1. ThCr2Si2-type SrPd₂Sb₂ in I4/mmm, no. 139, (105) facet: r2SCAN+rVV10 workfunction 3.55 eV